compound & symmetry & system & functional & remark & result \\
\hline
FeMn$_2$ & #12 & (100) surface plane, film thickness 17.3 Å & BEEF-vdW & - & vacuum work function 4.60 eV \\
BiFeSc$_4$ & #15 & (001) surface plane, film thickness 5.2 Å & r2SCAN & - & γ$_{surf}$ 1.25 J m-2 \\
In$_7$N$_3$P$_3$As & #8 & substitutional zinc on the indium site (site 3 of 7), 1/14 substitution & optB88-vdW & - & density of electronic states g(E) within roughly 0.4 eV on either side of the Fermi level 0.128 states/eV per atom \\
Cu$_4$Pd$_5$V & #123 & - & PBEsol & - & volume 13.2 Å³ per atom \\
GaZnFe$_4$ & #12 & (100) surface plane, film thickness 3.5 Å & HSE06 & doubtful: it includes the strain energy of another functional's geometry & γ$_{surf}$ 2.07 J m-2 \\
CuNiS$_4$ & #15 & isolated sheet, layer count 2 & r2SCAN+rVV10 & - & vacuum work function 5.22 eV \\
CaSr$_6$Ba$_2$ & #12 & (100) surface plane, film thickness 12.5 Å & LDA & - & vacuum work function 0.93 eV \\
Sr2AgAl & P21/m & (100) surface, 11.9 Å film & HSE06 & - & density of electronic states g(E) within roughly 0.2 eV on either side of the Fermi level 0.500 states/eV per atom \\
V$_2$Te$_3$ & - & substitutional bismuth on the tellurium site (site 1 of 3) in a sheet, dopant: Bi, 5.56% & r2SCAN & - & density of electronic states g(E) within roughly 0.4 eV on either side of the Fermi level 0.517 states/eV per atom \\
Al$_3$IrTi$_2$ & #194 & neutral vacancy on the titanium sublattice, supercell size: 36 atoms, reference: pure elements & SOGGA & doubtful & E$_{form}$ 3.07 eV \\
ScTiIr & P-62m & (10-10) surface, 9.4 Å film & HSE06 & - & density of electronic states g(E) within roughly 0.2 eV on either side of the Fermi level 0.614 states/eV per atom \\
ZnIr$_5$W$_4$ & #123 & (101) surface plane, film thickness 11.0 Å & PBEsol & - & density of electronic states g(E) within roughly 0.2 eV on either side of the Fermi level 0.738 states/eV per atom \\
TiIrGe & P-62m & - & MS-PBEl & doubtful: it includes the strain energy of another functional's geometry & E$_{form}$ -0.78 eV/atom \\
GaMg$_3$ & - & (111) slab, thickness ~12 Å, In replacing the outermost Ga atoms & HSE06 & doubtful & density of electronic states g(E) within roughly 0.2 eV on either side of the Fermi level 0.299 states/eV per atom \\
Ti8ZnSb2 & C2/m & - & PET-MAD-S 1.6 (machine-learned potential) & - & arithmetic mean of the Voigt and Reuss shear moduli 36.96 GPa; Young's modulus E in the Hill approximation 98.79 GPa; Poisson's ratio (Hill) 0.337; longitudinal wave velocity of the polycrystalline aggregate 5.044 km s⁻¹; polycrystalline transverse sound velocity 2.503 km s⁻¹; elastic Debye temperature θ$_D$ 320.9 K \\
InScYN$_3$ & #59 & (010) surface plane, film thickness 7.1 Å & LDA & - & ionization energy 4.22 eV \\